DFT results

We ran r²SCAN on B$_{4}$Ti$_{3}$ (Immm, no. 71) and found that its crystallographic density D$_{x}$ is 4.58 g/cm³, its energy above the convex hull of competing phases is -3 meV per atom, its cohesive energy (E$_{coh}$) is 6.54 eV atom⁻¹ and its total DOS at the Fermi energy is 0.30 per eV per atom. In the lab, it shows a density of 4.56 g/cm³ (orthorhombic, theoretical (X-ray) density).
We ran r²SCAN on B$_{4}$Mo$_{4}$SnZn (I$\bar{4}$2m, no. 121) and found that its crystallographic density D$_{x}$ is 8.09 g/cm³, its cohesive energy (E$_{coh}$) is 5.57 eV atom⁻¹ and its total DOS at the Fermi energy is 0.335 per eV per atom.
When O$_{12}$Pb$_{3}$TiZr$_{2}$ (Pc, no. 7) is calculated with r²SCAN+rVV10, the crystallographic density D$_{x}$ is 7.70 g/cm³, the energy above the convex hull of competing phases is 32 meV per atom and the cohesive energy (E$_{coh}$) is 5.67 eV atom⁻¹.
We ran r²SCAN+rVV10 on OsSSi (Pmn2$_{1}$, no. 31) and found that its crystallographic density D$_{x}$ is 9.12 g/cm³, its energy above the convex hull of competing phases is 82 meV per atom and its cohesive energy (E$_{coh}$) is 5.92 eV atom⁻¹.
When rock-salt LaP (Fm-3m) is calculated with r²SCAN, the crystallographic density D$_{x}$ is 5.04 g/cm³ and the cohesive energy (E$_{coh}$) is 5.49 eV atom⁻¹. In experiments on it, the density is 5.22 g/cm³ and the cohesive energy is 1050 kJ/mol, or 5.441 eV per atom (heats of formation).
When In$_{4}$Mo$_{5}$Nb$_{7}$O$_{24}$ (Amm2, no. 38) is calculated with r²SCAN, the crystallographic density D$_{x}$ is 5.44 g/cm³, the energy above the convex hull of competing phases is 126 meV per atom, the cohesive energy (E$_{coh}$) is 5.95 eV atom⁻¹ and the total DOS at the Fermi energy is 0.11 per eV per atom.
When PdS$_{2}$Sr (I4$_{1}$/amd, no. 141) is calculated with r²SCAN+rVV10, the crystallographic density D$_{x}$ is 5.11 g/cm³, the energy above the convex hull of competing phases is 98 meV per atom and the cohesive energy (E$_{coh}$) is 4.50 eV atom⁻¹.
We ran r²SCAN+U on Ba$_{16}$Mo$_{8}$O$_{48}$PdY$_{7}$ (I4/mmm, no. 139) and found that its crystallographic density D$_{x}$ is 6.25 g/cm³ and its energy above the convex hull of competing phases is 26 meV per atom.